DFT results

r2SCAN run on amorphous Ni₆₅Ta₃₀B₅ (at.%) (remark: a learned potential made the glass; some cells are partly ordered) finished: harmonic heat capacity (500 K) = 0.260 J/(g K), harmonic heat capacity (600 K) = 0.262 J/(g K)
r2SCAN+rVV10 run on amorphous Ge₃₆Te₆₄ (at.%) (remark: a learned potential made the glass) finished: harmonic heat capacity (500 K) = 0.229 J/(g K), harmonic heat capacity (600 K) = 0.229 J/(g K)
r2SCAN+rVV10 run on amorphous Al72Si22Ba6 oxide (remark: a learned potential made the glass) finished: harmonic heat capacity (100 K) = 0.226 J/(g K), harmonic heat capacity (150 K) = 0.373 J/(g K), harmonic heat capacity (200 K) = 0.502 J/(g K), harmonic heat capacity (250 K) = 0.609 J/(g K), harmonic heat capacity (300 K) = 0.696 J/(g K), harmonic heat capacity (400 K) = 0.818 J/(g K)
r2SCAN+rVV10 run on amorphous Al68Si32 oxide (remark: a learned potential made the glass) finished: harmonic heat capacity (100 K) = 0.238 J/(g K), harmonic heat capacity (150 K) = 0.404 J/(g K), harmonic heat capacity (200 K) = 0.549 J/(g K), harmonic heat capacity (250 K) = 0.670 J/(g K), harmonic heat capacity (300 K) = 0.768 J/(g K), harmonic heat capacity (400 K) = 0.909 J/(g K)
r2SCAN run on amorphous Co₇₀Hf₁₆B₁₄ (at.%) (remark: a learned potential made the glass) finished: harmonic heat capacity (100 K) = 0.183 J/(g K), harmonic heat capacity (150 K) = 0.243 J/(g K), harmonic heat capacity (200 K) = 0.277 J/(g K), harmonic heat capacity (250 K) = 0.297 J/(g K), harmonic heat capacity (300 K) = 0.310 J/(g K), harmonic heat capacity (400 K) = 0.326 J/(g K)
r2SCAN run on amorphous Fe₆₀Y₈B₃₂ (at.%) (remark: a learned potential made the glass) finished: harmonic heat capacity (100 K) = 0.225 J/(g K), harmonic heat capacity (150 K) = 0.326 J/(g K), harmonic heat capacity (200 K) = 0.393 J/(g K), harmonic heat capacity (250 K) = 0.437 J/(g K), harmonic heat capacity (300 K) = 0.468 J/(g K), harmonic heat capacity (400 K) = 0.504 J/(g K)
r2SCAN+rVV10 run on amorphous Ge35Si26Se39 (remark: a learned potential made the glass) finished: harmonic heat capacity (500 K) = 0.378 J/(g K), harmonic heat capacity (600 K) = 0.382 J/(g K)
r2SCAN+rVV10 run on amorphous SiO₁.₃₈N₀.₄₁ (remark: a learned potential made the glass; the cells have voids) finished: harmonic heat capacity (100 K) = 0.226 J/(g K), harmonic heat capacity (150 K) = 0.378 J/(g K), harmonic heat capacity (200 K) = 0.510 J/(g K), harmonic heat capacity (250 K) = 0.623 J/(g K), harmonic heat capacity (300 K) = 0.719 J/(g K), harmonic heat capacity (400 K) = 0.866 J/(g K)
r2SCAN+rVV10 run on amorphous In₂O₃–HfO₂ (56.2 mol% In₂O₃, 43.8 mol% HfO₂) (remark: a learned potential made the glass) finished: harmonic heat capacity (100 K) = 0.148 J/(g K), harmonic heat capacity (150 K) = 0.214 J/(g K), harmonic heat capacity (200 K) = 0.264 J/(g K), harmonic heat capacity (250 K) = 0.301 J/(g K), harmonic heat capacity (300 K) = 0.327 J/(g K), harmonic heat capacity (400 K) = 0.359 J/(g K)
r2SCAN+rVV10 run on amorphous Si₀.₅₅Y₀.₄B₀.₀₅O₀.₈₃N₀.₆₃ (remark: a learned potential made the glass) finished: harmonic heat capacity (500 K) = 0.686 J/(g K), harmonic heat capacity (600 K) = 0.723 J/(g K)
r2SCAN+rVV10 run on amorphous ZnO–Al₂O₃–GeO₂–In₂O₃ (62.3 mol% ZnO, 15 mol% Al₂O₃, 18 mol% GeO₂, 4.8 mol% In₂O₃) (remark: a learned potential made the glass) finished: harmonic heat capacity (500 K) = 0.623 J/(g K), harmonic heat capacity (600 K) = 0.645 J/(g K)
r2SCAN+rVV10 run on amorphous HfO₂–ZrO₂–BaO (79 mol% HfO₂, 15 mol% ZrO₂, 6 mol% BaO) (remark: a learned potential made the glass) finished: harmonic heat capacity (500 K) = 0.339 J/(g K), harmonic heat capacity (600 K) = 0.350 J/(g K)
r2SCAN+rVV10 run on amorphous Ge₃₄Te₄₅Se₂₁ (at.%) (remark: a learned potential made the glass) finished: harmonic heat capacity (500 K) = 0.249 J/(g K), harmonic heat capacity (600 K) = 0.250 J/(g K)
r2SCAN+rVV10 run on amorphous Ge₄₇Te₂₄S₂₉ (at.%) (remark: a learned potential made the glass) finished: harmonic heat capacity (100 K) = 0.223 J/(g K), harmonic heat capacity (150 K) = 0.270 J/(g K), harmonic heat capacity (200 K) = 0.294 J/(g K), harmonic heat capacity (250 K) = 0.308 J/(g K), harmonic heat capacity (300 K) = 0.316 J/(g K), harmonic heat capacity (400 K) = 0.325 J/(g K)
r2SCAN+rVV10 run on amorphous Ge₃₆As₃₀Te₃₄ (at.%) (remark: a learned potential made the glass) finished: harmonic heat capacity (100 K) = 0.197 J/(g K), harmonic heat capacity (150 K) = 0.231 J/(g K), harmonic heat capacity (200 K) = 0.247 J/(g K), harmonic heat capacity (250 K) = 0.255 J/(g K), harmonic heat capacity (300 K) = 0.260 J/(g K), harmonic heat capacity (400 K) = 0.265 J/(g K)
r2SCAN+rVV10 run on amorphous La₀.₅₃Al₀.₂₉Sr₀.₁₈O₁.₁N₀.₂₁ (remark: a learned potential made the glass) finished: harmonic heat capacity (100 K) = 0.190 J/(g K), harmonic heat capacity (150 K) = 0.267 J/(g K), harmonic heat capacity (200 K) = 0.323 J/(g K), harmonic heat capacity (250 K) = 0.362 J/(g K), harmonic heat capacity (300 K) = 0.390 J/(g K), harmonic heat capacity (400 K) = 0.425 J/(g K)